Computed values

When the (001) orthorhombic nickel monogermanide surface in Pnma, No. 62 (11.5 Å thick layer) is calculated with RPBE, the density of states within about 0.2 eV of the Fermi level is 0.464 states/eV per atom.

When a (001) slab of Zr (zirconium) in Fm-3m, No. 225 (6.8 Å thick layer) is calculated with r2SCAN meta-GGA, the density of states within about 0.2 eV of the Fermi level is 1.882 states/eV per atom.

When a 2D slab of Zr3TaSe8 in P2/m, No. 10 (2L) is calculated with optB88-vdW, the density of states within about 0.2 eV of the Fermi level is 0.306 states/eV per atom.

We ran DFT (PBEsol) on B20 chromium monosilicide and found that its density of states within about 0.2 eV of the Fermi level is 1.040 states/eV per atom.

When monoclinic cobalt monogermanide is calculated with DFT (PBE), the density of states within about 0.2 eV of the Fermi level is 0.555 states/eV per atom.

When the (110) surface of TiTaSi4 in F222 (8.3 Å film) is calculated with optB88-vdW, the density of states within about 0.2 eV of the Fermi level is 0.538 states/eV per atom.

When WTiO4 in Cmmm, No. 65 is calculated with vdW-DF-C09, the density of states within about 0.2 eV of the Fermi level is 0.587 states/eV per atom.

When a (100) film of AgCuIn4 (about 10 Å thick, with Pd for the outermost In) is calculated with r2SCAN meta-GGA (remark: doubtful), the density of states within about 0.2 eV of the Fermi level is 0.280 states/eV per atom.

We ran r2SCAN meta-GGA on a sheet of MoReS4 in Pmma (1 layer) and found that its density of states within about 0.2 eV of the Fermi level is 0.483 states/eV per atom.

When the (110) B2 cobalt monoaluminide surface (9.9 Å thick layer) is calculated with r2SCAN meta-GGA, the density of states within about 0.2 eV of the Fermi level is 0.502 states/eV per atom.

When a (001) slab of Mo2C (molybdenum hemicarbide) in Pbcn, No. 60 (7.8 Å thick layer) is calculated with DFT (PBEsol), the density of states within about 0.2 eV of the Fermi level is 0.766 states/eV per atom.

When a 2D slab of FeCl2 (iron(II) chloride) in R-3m, No. 166 (3L) is calculated with DFT-LDA, the density of states within about 0.2 eV of the Fermi level is 0.934 states/eV per atom, the spin polarisation near the Fermi level is -100 % and the largest spin moment on one atom is 3.375 μB.

When the (110) Pt2AgZn surface in P4/mmm, No. 123 (8.1 Å thick layer) is calculated with r2SCAN meta-GGA, the density of states within about 0.2 eV of the Fermi level is 0.424 states/eV per atom.

When the (100) ordered VSe0.5S0.5 surface in Pmmn, No. 59 (6.4 Å thick layer) is calculated with DFT (PBEsol), the density of states within about 0.2 eV of the Fermi level is 1.135 states/eV per atom.

We ran BLYP on the (110) surface of Ta in Im-3m (13.9 Å film) and found that its density of states within about 0.2 eV of the Fermi level is 1.364 states/eV per atom.

When the (110) surface of B2 HfCo in Pm-3m (4.4 Å film) is calculated with DFT (PBEsol) (remark: doubtful), the density of states within about 0.2 eV of the Fermi level is 0.755 states/eV per atom and the largest spin moment on one atom is 0.000 μB.

When the (11-20) delafossite PtCoO2 surface (8.4 Å thick layer) is calculated with DFT (PBE), the density of states within about 0.2 eV of the Fermi level is 0.525 states/eV per atom.

When the (010) Sc2Pt3Si2 surface in Pbam, No. 55 (13.0 Å thick layer) is calculated with DFT (PBEsol), the density of states within about 0.2 eV of the Fermi level is 0.391 states/eV per atom.

When the (110) TaRu2Al surface in P4/mmm, No. 123 (6.6 Å thick layer) is calculated with DFT (PBE), the density of states within about 0.2 eV of the Fermi level is 0.770 states/eV per atom.

When the (11-20) Mg4AlSb surface in R-3m, No. 166 (7.0 Å thick layer) is calculated with DFT-LDA, the density of states within about 0.2 eV of the Fermi level is 0.444 states/eV per atom.

When a (001)-oriented film of CdIn2 (approx. thickness: 8 Å, orientation: {111} (parent cubic basis), substitution: Sn for outermost In) is calculated with WC (remark: doubtful: the k-mesh, or the interpolation on it, may be too coarse), the density of states within about 0.2 eV of the Fermi level is 0.778 states/eV per atom.

We ran WC on the (0001) surface of δ-Al3Ni2 in P-3m1 (14.7 Å film) and found that its density of states within about 0.2 eV of the Fermi level is 0.261 states/eV per atom.

We ran DFT (PBEsol) on a (010)-oriented film of WRuO4 (~14 Å thick ({110} of the parent tetragonal lattice)) and found that its density of states within about 0.2 eV of the Fermi level is 0.426 states/eV per atom.

We ran DFT-LDA on the (110) LaNi2SiGe surface in I4mm, No. 107 (8.2 Å thick layer) and found that its density of states within about 0.2 eV of the Fermi level is 0.678 states/eV per atom.

We ran DFT-LDA on a (100)-oriented film of K5Ba2Sb3 (~9 Å thick, indexed on the ordered crystal's axes, outermost K replaced by Rb) and found that its density of states within about 0.2 eV of the Fermi level is 0.242 states/eV per atom.

When the (100) PtNiSi2 surface in Pmn2_1, No. 31 (7.0 Å thick layer) is calculated with DFT-LDA, the density of states within about 0.2 eV of the Fermi level is 0.423 states/eV per atom.

We ran PBEsol+SOC on Re2C in P6_3/mmc, No. 194 and found that its density of states within about 0.2 eV of the Fermi level is 0.248 states/eV per atom.

When the (001) Fe2Ni3 surface in Immm, No. 71 (12.7 Å thick layer) is calculated with DFT (PBE), the density of states within about 0.2 eV of the Fermi level is 0.973 states/eV per atom, the spin polarisation near the Fermi level is -69.45 % and the largest spin moment on one atom is 2.793 μB.

When the (001) surface of WMo2 in I4/mmm (9.4 Å film) is calculated with DFT (PBE), the density of states within about 0.2 eV of the Fermi level is 0.926 states/eV per atom.

When a (001) film of MgCuAl2 (about 14 Å thick) is calculated with DFT (PBEsol), the density of states within about 0.2 eV of the Fermi level is 0.357 states/eV per atom.

When a 2D slab of HfTe2 (hafnium(IV) telluride) in P-3m1, No. 164 (3L) is calculated with DFT-LDA, the density of states within about 0.2 eV of the Fermi level is 0.291 states/eV per atom.

We ran RPBE on a (111)-oriented film of MgAg3 (approx. thickness 9 Å, Li instead of the outermost Ag) (remark: doubtful) and found that its density of states within about 0.2 eV of the Fermi level is 0.462 states/eV per atom.